DFT results

r2SCAN+D3(BJ) run on TaBiSe4 [C2/m] finished: N(E) within ~0.2 eV of EF = 0.112 states/eV per atom
DFT (LDA) run on Ba2Ga7Sn [P-4m2] finished: N(E) within ~0.2 eV of EF = 0.290 states/eV per atom